At the r2SCAN+rVV10 level, VKCl3 (P6_3/mmc) shows a mass per unit volume of 2.72 g/cm³ and an atomisation energy per atom of 3.96 eV atom⁻¹.
According to r2SCAN, CrPt5O12 (P2/m) has a mass per unit volume of 7.05 g/cm³, an energy above the convex hull of competing phases of 90 meV/atom, an atomisation energy per atom of 4.46 eV atom⁻¹ and a N(E_F) of 0.24 per eV per atom.
At the r2SCAN level, La4SbTe7 (P-4m2) shows a mass per unit volume of 6.76 g/cm³, an energy above the convex hull of competing phases of 6 meV/atom, an atomisation energy per atom of 4.44 eV atom⁻¹ and a N(E_F) of 0.18 per eV per atom.
At the r2SCAN+rVV10 level, ThCa2I6 (P-3m1) shows a mass per unit volume of 5.15 g/cm³, an energy above the convex hull of competing phases of 32 meV/atom and an atomisation energy per atom of 3.78 eV atom⁻¹.
According to r2SCAN, MnVS2 (R-3m) has a mass per unit volume of 4.23 g/cm³, an energy above the convex hull of competing phases of 74 meV/atom and an atomisation energy per atom of 4.60 eV atom⁻¹.
According to r2SCAN, Mn2LaLiO6 (Pmc2_1) has a mass per unit volume of 5.59 g/cm³, an energy above the convex hull of competing phases of 89 meV/atom and an atomisation energy per atom of 5.38 eV atom⁻¹.
According to r2SCAN+rVV10, PtTe (R-3m) has a mass per unit volume of 11.69 g/cm³, an atomisation energy per atom of 4.68 eV atom⁻¹ and a N(E_F) of 0.44 per eV per atom.
According to r2SCAN+rVV10, VCsI3 (P6_3/mmc) has a mass per unit volume of 4.93 g/cm³, an energy above the convex hull of competing phases of -31 meV/atom and an atomisation energy per atom of 3.28 eV atom⁻¹.